{"formula": "corundum-type divanadium trioxide", "sg": "R-3c, #167", "case": "substitutional Pt on the vanadium site, sublattice concentration 1/16", "xc": "DFT-r2SCAN", "density of states within about 0.4 eV of the Fermi energy [states/eV per atom]": 0.446, "spin polarization near the Fermi level [%]": 96.53, "total magnetic moment per cell [μB]": 27, "largest local magnetic moment (spin contribution) [μB]": 1.676}
{"formula": "tetragonal Zr2Si2TeS", "sg": "P4mm, #99", "xc": "DFT-r2SCAN", "lattice parameter a [Å]": 3.593, "c-axis lattice parameter [Å]": 9.249, "volumetric mass density [g/cc]": 5.539, "nearest-neighbor distance averaged over all atoms [Å]": 2.692, "average bond length from S to its 4 closest atoms [Å]": 2.682}